[HSE06+D3(BJ)] TaSn3S8 in P-3m1, Se substituting for S (site 4 of 4), 1 in 24: density of states within about 0.4 eV of the Fermi level = 0.133 states/eV per atom
[hybrid DFT (HSE06)] TaFeGe in P-62m, (10-10) surface, 21.4 Å film (remark: doubtful): work function = 4.0 eV
[hybrid DFT (HSE06)] tetragonal Ni1 O6 Sr2 Ta1 in I4/m, tetragonal, neutral vacant nickel site, 40-atom supercell: density of states within about 0.4 eV of the Fermi level = 0.081 states/eV per atom, net spin moment of the cell = 0.000 μB, largest spin moment on one atom = 0.802 μB
[MS-PBEl] TaSe2 in C2/m: density of states within about 0.4 eV of the Fermi level = 0.494 states/eV per atom
[hybrid DFT (HSE06)] BaCdS2 in Pnma, (001) surface, 6.9 Å film: calculated band gap = 3.2 eV
[PET-OMAD-S (machine-learned potential)] monoclinic As4 Ga1 In5 N2 in Cm, monoclinic: volume = 23 Å³ per atom
[hybrid DFT (HSE06)] cubic Ru1 Se1 Te1(001) surface in P2_13, cubic, 12.3 Å thin film: ionization potential = 5.4 eV
[DFT-PBEsol] rhombohedral Al9 Sr1 Y2 in R-3m, rhombohedral, neutral vacant aluminum site (site 1 of 3), 48-atom supercell: density of states within about 0.4 eV of the Fermi level = 0.450 states/eV per atom